Simulation summary

Q: What does r²SCAN+rVV10 give for a surface Si atom (bonded to 4 O, and to O of the adsorbate; 1.4 Å below the adsorbate-free surface's top heavy atom) beside intact adsorbed RuO4 on dehydrated a-SiO2 (strained, exposed Si sites, 1.4 free OH nm⁻²) (θ = 0.69 nm⁻²) (remark: one small patch, and a learned potential made the glass; the surface is metastable, as it has a lower form)?
A: The shortest Si–O bond length is 1.66 Å, the longest Si–O bond length is 1.94 Å and the Si–O(ads) bond length is 1.75 Å.